Task: estimate the r²SCAN result for ScInS2 (#166) (remark: has imaginary modes).
Answer: min. phonon freq. (imag. as negative) -38 cm-1, highest lattice vibrational frequency 363 cm-1 and ωLO,max at Γ 363 cm-1